First-principles data

When a complex of an interstitial H atom and Zr on the Hf site in monoclinic HfO2 (space group P2_1/c, #14) (spin state with total moment 1 μB for defect charge 0 and 0 μB for defect charge -1, metastable form of the defect at charge 0) is calculated with HSE06 hybrid DFT (remark: one charge is never the lowest (negative U); such barriers missed their lab check, and real ones can be far lower), the electron capture barrier Eb (classical, CCD, initial charge state q = 0) is 0.21 eV and the Eb (Marcus), electron capture, q = 0 is 0.22 eV.